Simulation summary

near-interface C dangling bond (C_3 back-bonds) at SiO$_2$/diamond(111), 0.7 Å into the diamond from interface 1, total charge 0, reaction: C• + H2O → C-OH + H; r2SCAN+rVV10 + transition-state theory with a kT/h prefactor (remark: one path at one site in one model; an end point may not be fully relaxed; not checked against measurements); log10 of the forward rate constant (s⁻¹) from the ZPE-corrected barrier at 125 °C: -24.0; log10 of the forward rate constant (s⁻¹) from the ZPE-corrected barrier at 400 °C: -8.7; zero-point-corrected log10 of the reverse reaction rate in s⁻¹ at 125 °C: 4.7; zero-point-corrected log10 of the reverse reaction rate in s⁻¹ at 400 °C: 8.3
Ge dangling bond with mixed back-bonding (two Si, one Ge) near SiO$_2$-covered relaxed Si$_{0.5}$Ge$_{0.5}$(001), 0.9 Å into the Si0.5Ge0.5 from interface 1, total charge 0, reaction: Ge• + H2S → Ge-SH + H; HSE06 + transition-state theory with a kT/h prefactor (remark: one path at one site in one model; the released atom ends up bonded, not free; r2SCAN's zero-point terms may not suit the hybrids; not checked against measurements); log10 of the forward rate constant (s⁻¹) from the ZPE-corrected barrier at 125 °C: 4.5; log10 of the forward rate constant (s⁻¹) from the ZPE-corrected barrier at 400 °C: 8.2; zero-point-corrected log10 of the reverse reaction rate in s⁻¹ at 125 °C: 7.8; zero-point-corrected log10 of the reverse reaction rate in s⁻¹ at 400 °C: 10.1
unsaturated bond on a Si atom bonded to three C atoms, close to the interface of SiO$_2$ on the polar faces of 4H-SiC, model 3, 0.6 Å into the 4H-SiC from interface 1, the Si face, (0001), of 4H-SiC against SiO2, total charge 0, reaction: Si• + NH3 → Si-NH2 + H; LC-ωPBE + transition-state theory with a kT/h prefactor (remark: one path at one site in one model; the dangling bond's spin starts on another atom; the bonds that change differ from those named; the released atom ends up bonded, not free; not checked against measurements); log10 of the forward rate constant (s⁻¹) from the ZPE-corrected barrier at 125 °C: 5.3; log10 of the forward rate constant (s⁻¹) from the ZPE-corrected barrier at 400 °C: 8.7; zero-point-corrected log10 of the reverse reaction rate in s⁻¹ at 125 °C: -12.4; zero-point-corrected log10 of the reverse reaction rate in s⁻¹ at 400 °C: -1.8
an O vacancy near the interface of La-doped HfO2/SiO2 on Si(001), 4.8 Å into the amorphous HfO2 from interface 2, the first interface of SiO2 with HfO2, total charge 0, reaction: the O vacancy + H2 → 2 H on its cations; HISS + transition-state theory with a kT/h prefactor (remark: one path at one site in one model; the reactants have a lower arrangement; not checked against measurements); log10 of the forward rate constant (s⁻¹) from the ZPE-corrected barrier at 125 °C: 9.1; log10 of the forward rate constant (s⁻¹) from the ZPE-corrected barrier at 400 °C: 10.9
regular Ga–O bond, near-interface, SiO$_2$ on GaN polar faces, 0.0 Å into the GaN from interface 1, the Ga face, (0001), of GaN against SiO2, total charge 0, reaction: Ga-O + H2 → Ga-H + H-O; RPBE + transition-state theory with a kT/h prefactor (remark: one path at one site in one model; an end point may not be fully relaxed; not checked against measurements); log10 of the forward rate constant (s⁻¹) from the ZPE-corrected barrier at 125 °C: 10.4; log10 of the forward rate constant (s⁻¹) from the ZPE-corrected barrier at 400 °C: 11.7; zero-point-corrected log10 of the reverse reaction rate in s⁻¹ at 125 °C: 2.1; zero-point-corrected log10 of the reverse reaction rate in s⁻¹ at 400 °C: 6.8
Si dangling bond back-bonded to two Si and one O near the HfO$_2$/Si(001) interface, 0.4 Å into the Si from interface 1, the upper (001) face of Si against HfO2, total charge 0, reaction: Si-H + H2O → Si-OH + H2; HISS + transition-state theory with a kT/h prefactor (remark: one path at one site in one model; the reactants have a lower arrangement; the start differs between HSE06 and r2SCAN; not checked against measurements); log10 of the forward rate constant (s⁻¹) from the ZPE-corrected barrier at 125 °C: -6.4; log10 of the forward rate constant (s⁻¹) from the ZPE-corrected barrier at 400 °C: 1.7
threefold-coordinated Si atom with one dangling bond and three O neighbours, near the interface between SiO$_2$ and Si$_{0.75}$Ge$_{0.25}$(001) strained to the Si lattice, 3.6 Å into the amorphous SiO2 from interface 2, total charge 0, reaction: Si-H + NH3 → Si-NH2 + H2; HSE06 + transition-state theory with a kT/h prefactor (remark: one path at one site in one model; an end point may not be fully relaxed; the reactants have a lower arrangement; not checked against measurements); log10 of the forward rate constant (s⁻¹) from the ZPE-corrected barrier at 125 °C: -2.6; log10 of the forward rate constant (s⁻¹) from the ZPE-corrected barrier at 400 °C: 4.0
onefold-coordinated O dangling bond (one Si neighbour) near the interface of SiO$_2$ on Si(001), model 3, 5.3 Å into the amorphous SiO2 from interface 1, total charge 0, reaction: O-H + H′2 → O-H′ + HH′; HISS + transition-state theory with a kT/h prefactor (remark: one path at one site in one model; the same calculation in HSE06 missed its lab check); log10 of the forward rate constant (s⁻¹) from the ZPE-corrected barrier at 125 °C: -24.7; log10 of the forward rate constant (s⁻¹) from the ZPE-corrected barrier at 400 °C: -9.1
an O vacancy near the interface of HfO2/SiO2 on Si0.75Ge0.25(001) strained to Si, 0.7 Å into the amorphous SiO2 from interface 1, the upper (001) face of Si0.75Ge0.25 against SiO2, total charge 0, reaction: Si-Si + H2O → Si-OH + H-Si; r2SCAN+rVV10 + transition-state theory with a kT/h prefactor (remark: one path at one site in one model; not checked against measurements); log10 of the forward rate constant (s⁻¹) from the ZPE-corrected barrier at 125 °C: 5.4; log10 of the forward rate constant (s⁻¹) from the ZPE-corrected barrier at 400 °C: 8.7; zero-point-corrected log10 of the reverse reaction rate in s⁻¹ at 125 °C: -14.0; zero-point-corrected log10 of the reverse reaction rate in s⁻¹ at 400 °C: -2.7
O vacancy near the interface of amorphous HfO$_2$ on monolayer MoS$_2$, 2.1 Å into the amorphous HfO2 from interface 1, total charge +1, reaction: H in the O vacancy → the vacancy + H on a nearby anion; HSE06+D3(BJ) + transition-state theory with a kT/h prefactor (remark: one path at one site in one model; the path may cross electronic states; may include a change elsewhere in the stack; not checked against measurements); log10 of the forward rate constant (s⁻¹) from the ZPE-corrected barrier at 125 °C: -18.5; log10 of the forward rate constant (s⁻¹) from the ZPE-corrected barrier at 400 °C: -5.5
regular gallium–oxygen bond near the interface of Al$_2$O$_3$ on In$_{0.5}$Ga$_{0.5}$As(110), 0.0 Å into the amorphous Al2O3 from interface 1, the upper (110) face of In0.5Ga0.5As against Al2O3, total charge 0, reaction: Ga-O + H2 → Ga-H + H-O; RPBE + transition-state theory with a kT/h prefactor (remark: one path at one site in one model; not checked against measurements); log10 of the forward rate constant (s⁻¹) from the ZPE-corrected barrier at 125 °C: 4.2; log10 of the forward rate constant (s⁻¹) from the ZPE-corrected barrier at 400 °C: 8.0
an As dangling bond (backed by two Ga) near the interface of Al2O3 on As-terminated GaAs(001), 0.7 Å into the GaAs from interface 1, the upper As-terminated (001) face of GaAs against Al2O3, total charge +1, reaction: As-H → bare As + H in a nearby bond; r2SCAN + transition-state theory with a kT/h prefactor (remark: one path at one site in one model; a route with other bond changes is lower; the bonds that change differ from those named; not checked against measurements); log10 of the forward rate constant (s⁻¹) from the ZPE-corrected barrier at 125 °C: -4.4; log10 of the forward rate constant (s⁻¹) from the ZPE-corrected barrier at 400 °C: 2.9; zero-point-corrected log10 of the reverse reaction rate in s⁻¹ at 125 °C: 6.2; zero-point-corrected log10 of the reverse reaction rate in s⁻¹ at 400 °C: 9.2
Ge dangling bond with mixed back-bonding (two Si, one Ge) near SiO$_2$-covered relaxed Si$_{0.25}$Ge$_{0.75}$(001), 1.4 Å into the Si0.25Ge0.75 from interface 1, total charge 0, reaction: Ge• + HCl → Ge-Cl + H; r2SCAN + transition-state theory with a kT/h prefactor (remark: one path at one site in one model; the released atom ends up bonded, not free; not checked against measurements); log10 of the forward rate constant (s⁻¹) from the ZPE-corrected barrier at 125 °C: 3.4; log10 of the forward rate constant (s⁻¹) from the ZPE-corrected barrier at 400 °C: 7.5; zero-point-corrected log10 of the reverse reaction rate in s⁻¹ at 125 °C: 0.7; zero-point-corrected log10 of the reverse reaction rate in s⁻¹ at 400 °C: 5.9
Al2=O• dangling bond near the a-Al$_2$O$_3$/1L MoS$_2$ interface, 1.6 Å into the amorphous Al2O3 from interface 1, total charge 0, reaction: O-H + H′2 → O-H′ + HH′; HSE06+D3(BJ) + transition-state theory with a kT/h prefactor (remark: one path at one site in one model; an end point may not be fully relaxed; the path dips below its start; not checked against measurements); log10 of the forward rate constant (s⁻¹) from the ZPE-corrected barrier at 125 °C: -5.3; log10 of the forward rate constant (s⁻¹) from the ZPE-corrected barrier at 400 °C: 2.4
regular Hf-O bond near the a-HfO$_2$/a-SiO$_2$ interface, 0.9 Å into the amorphous HfO2 from interface 2, total charge 0, reaction: Hf-O + H2 → Hf-H + H-O; r2SCAN + transition-state theory with a kT/h prefactor (remark: one path at one site in one model; the bonds that change differ from those named; not checked against measurements); log10 of the forward rate constant (s⁻¹) from the ZPE-corrected barrier at 125 °C: -5.1; log10 of the forward rate constant (s⁻¹) from the ZPE-corrected barrier at 400 °C: 2.5; zero-point-corrected log10 of the reverse reaction rate in s⁻¹ at 125 °C: 6.9; zero-point-corrected log10 of the reverse reaction rate in s⁻¹ at 400 °C: 9.6